Calculated properties

amorphous SiO2 with 4.1 OH/nm², reaction O-H* + HfCp(NMe2)3 → O-Hf(C5H5)(NMe2)2* + HNMe2 (HfCp(NMe2)3 = (cyclopentadienyl)tris(dimethylamido)hafnium) at a full inhibitor layer of (dimethylamino)dimethyl(octyl)silane (bound by SiMe2(nOct)(NMe2) + H* → SiC10H23* + C2H7N; 2.8 per nm²), A = 1.45 nm² per cell
functional: ωB97M-V//r²SCAN+rVV10
remark: not checked against measurements; from a constrained structure, not a true saddle; one patch of a glass that a learned potential made; the slab has a lower form
E_TS relative to the separated reactants: 3.18 eV
activation energy from the adsorbed state: 4.42 eV
shift of the transition-state energy by the inhibitor, inhibited less uninhibited surface, each at its best site: 4.89 eV

O-precovered W(110) (θ = 0.5 ML, threefold hollows, 2×1 structure), reaction Ru(EtCp)2 → C14H17Ru* + H* (by C-H scission, on the surface's metal atoms; Ru(EtCp)2 = bis(ethylcyclopentadienyl)ruthenium), A = 1.13 nm² per cell
functional: RPBE//r²SCAN+rVV10
remark: r2SCAN+rVV10 missed its lab check on barriers
activation energy from the adsorbed state: 1.15 eV
E_TS relative to the separated reactants: 1.64 eV